compound	case	functional	remark	result
Ge(100)-(2×1), with one OH and one H on each dimer, and every OH on the same side of the row	reaction O-H* + GaMe3 → O-GaMe2* + CH4 (first ligand exchange), 1.28 nm² cell	rev-vdW-DF2//r²SCAN+rVV10	not checked against measurements	adsorption energy before reaction (negative if bound) -0.89 eV; ΔE$_{rxn}$ from the separated reactants to the separated products -1.29 eV; reaction energy at the most stable site found, from separated reactants to separated products -1.51 eV; E$_{rxn}$ with the gaseous product still adsorbed, relative to the separated reactants -1.45 eV; E$_{des}$ of the gaseous product 0.16 eV
α-cristobalite SiO2(101) with 4.9 single silanols per nm²	reaction O-WCl4* + SiH4 → O-WHCl3* + SiH3Cl (ligand swap with a co-reactant; following O-H* + WCl5 → O-WCl4* + HCl; the grafted W is bonded to one O and one OH of the surface), 1.63 nm² cell	HSE06-D3(BJ)//r²SCAN+rVV10	not checked against measurements	adsorption energy before reaction (negative if bound) -0.37 eV; ΔE$_{rxn}$ from the separated reactants to the separated products 0.08 eV; reaction energy at the most stable site found, from separated reactants to separated products 0.15 eV; E$_{rxn}$ with the gaseous product still adsorbed, relative to the separated reactants -0.33 eV; E$_{des}$ of the gaseous product 0.41 eV
2×1-reconstructed silicon (001) surface passivated with hydrogen	reaction SnCl2(g) + H* → SnHCl2* (insertion in a surface bond) at a surface Ge atom next to Si, 2.36 nm² supercell	rev-vdW-DF2//r²SCAN+rVV10	not checked against measurements	reactant adsorption energy (negative if bound) -0.64 eV; ΔE$_{rxn}$ (separated reactants → product) -0.49 eV
clean (101) surface of TiO$_2$ (anatase, I4_1/amd)	etch step *Ti + *OH + HBr(g) → *Ti-Br + H2O(g) (HBr turning OH into H2O; once the site has reacted with 1 HBr), 1.16 nm² surface cell	HSE06-D3(BJ)//r²SCAN+rVV10	not checked against measurements	reactant adsorption energy (negative if bound) -0.80 eV; ΔE (separated reactants → separated products) -0.11 eV; energy of reaction from infinitely separated reactants to surface-bound products prior to desorption -0.82 eV; desorption energy of the gas-phase product 0.71 eV
Si(110) with a monolayer of F (one on each outermost Si atom)	etch step (*Si)(*SiF)2SiF + HF(g) → (*SiF)2SiF2 + *SiH (HF breaking the Si-Si back bond), 1.25 nm² surface cell	HSE06-D3(BJ)//r²SCAN+rVV10	not checked against measurements	reactant adsorption energy (negative if bound) -0.17 eV; reaction energy ΔE$_r$ (product relative to isolated reactants) -0.57 eV
hydroxylated m-HfO$_2$(-111) (2.3 terminal OH nm⁻², 2.3 bridging OH nm⁻²)	reaction O-H* + Hf(OtBu)4 → O-Hf(OtBu)3* + tBuOH (first ligand exchange), 1.31 nm² surface cell	ωB97M-V//r²SCAN+rVV10	not checked against measurements	adsorption energy before reaction (negative if bound) -3.76 eV; ΔE$_{rxn}$ from the separated reactants to the separated products -2.07 eV; reaction energy at the most stable site found, from separated reactants to separated products -2.67 eV; E$_{rxn}$ with the gaseous product still adsorbed, relative to the separated reactants -2.96 eV; E$_{des}$ of the gaseous product 0.89 eV
otherwise H-covered 4H-SiC(11-20)	reaction NH3(g) → NH2* + H* (dissociative adsorption; NH2 goes to the Si atom and H to the C atom) at two bonded surface atoms (bare Si and bare C), 1.07 nm² surface cell	rev-vdW-DF2//r²SCAN+rVV10	not checked against measurements	adsorption energy before reaction (negative if bound) -1.37 eV; ΔE$_{rxn}$ from the separated reactants to the product -3.23 eV
a-Si$_3$N$_4$ (4.3 F nm⁻², 4.3 NH nm⁻²)	etch step (*N)3SiF + H2O(g) → (*N)2SiF(OH) + *NH (H2O breaking the Si-N back bond), attack on the 1.80 Å bond of the Si with pre-reaction bonds to F (1.58 Å) and N (1.73, 1.77, 1.80 Å), in a cell of 1.16 nm²	RPBE//r²SCAN+rVV10	not checked against measurements; one patch of a glass that a learned potential made; one site of one small amorphous model; the surface is metastable, as it has a lower form	reactant adsorption energy (negative if bound) -0.20 eV
otherwise H-covered Si0.75Ge0.25(001)-2×1	reaction Si2H6(g) → SiH3* + SiH3* (dissociative adsorption) at the two atoms of one dimer (bare Si and bare Si), 2.41 nm² cell	r²SCAN+rVV10	not checked against measurements; one random arrangement of the alloy	adsorption energy before reaction (negative if bound) -0.44 eV; ΔE$_{rxn}$ from the separated reactants to the product -2.67 eV
clean Ge(001)-2x1	reaction PH3(g) → PH2* + H* (dissociative adsorption; PH2 goes to the Ge atom and H to the Sn atom) at the two atoms of one dimer (bare Ge and bare Sn), 2.56 nm² surface cell	HSE06-D3(BJ)//r²SCAN+rVV10	not checked against measurements	adsorption energy before reaction (negative if bound) -1.19 eV; ΔE$_{rxn}$ from the separated reactants to the product -1.26 eV
GaN(000-1):H	reaction GaH(g) + H* → GaH2* (insertion in a surface bond) at a surface N atom, H-covered to 0.75 monolayer, 1.05 nm² periodic surface cell	ωB97M-V//r²SCAN+rVV10	not checked against measurements	adsorption energy before reaction (negative if bound) -1.44 eV; ΔE$_{rxn}$ from the separated reactants to the product -1.50 eV
clean GaAs (111)A substrate with the (2×2) surface structure	reaction SiH4(g) → SiH3* + H* (dissociative adsorption; SiH3 goes to the As atom and H to the Ga atom) at two bonded surface atoms (bare Ga and bare As), 1.66 nm² surface cell	rev-vdW-DF2//r²SCAN+rVV10	not checked against measurements	adsorption energy before reaction (negative if bound) -0.19 eV; ΔE$_{rxn}$ from the separated reactants to the product 0.24 eV
Si$_{0.25}$Ge$_{0.75}$ (001) 2x1, clean, fully strained to Si, in-plane strain −3.0%	reaction Si2H6(g) → Si2H5* + H* (dissociative adsorption) at the two atoms of one dimer (bare Si and bare Si), 2.36 nm² surface cell	HSE06-D3(BJ)//r²SCAN+rVV10	not checked against measurements; one random arrangement of the alloy	adsorption energy before reaction (negative if bound) -0.84 eV; ΔE$_{rxn}$ from the separated reactants to the product -2.64 eV
clean m-ZrO$_2$(-111)	etch step HF(g) → F (on 1 Zr) + H (on 1 O) (HF splitting its H-F bond, starting over Zr and O), 1.33 nm² surface cell	rev-vdW-DF2//r²SCAN+rVV10	not checked against measurements	adsorption energy before reaction (negative if bound) -0.31 eV; ΔE from the separated reactants to the product -1.87 eV
(110) surface of ZnF$_2$	ligand transfer F* + AlCl(CH3)2 → Cl* + AlF(CH3)2, which hands Cl to a top Zn atom (originally bonded to 5 F), 1.65 nm² surface cell	rev-vdW-DF2//r²SCAN+rVV10	not checked against measurements	adsorption energy before reaction (negative if bound) -1.73 eV; energy change from the separated reactants to the products as adsorbed, desorption not included -1.45 eV; ΔE$_{rxn}$ (separated reactants → separated products, lowest-energy surface configuration found) -0.53 eV
amorphous AlOF	ligand transfer F* + AlCl(CH3)2 → Cl* + AlF(CH3)2, which hands Cl to a top Al atom (originally bonded to 4 F and 2 O), 1.39 nm² surface cell	HSE06-D3(BJ)//r²SCAN+rVV10	not checked against measurements; one site of one small amorphous model; the starting site has a lower form	adsorption energy before reaction (negative if bound) -1.71 eV; ΔE$_{rxn}$ (separated reactants → separated products) 0.18 eV; energy change from the separated reactants to the products as adsorbed, desorption not included -1.99 eV; desorption energy (E$_{des}$) of the gas-phase product 2.17 eV; ΔE$_{rxn}$ (separated reactants → separated products, lowest-energy surface configuration found) 0.05 eV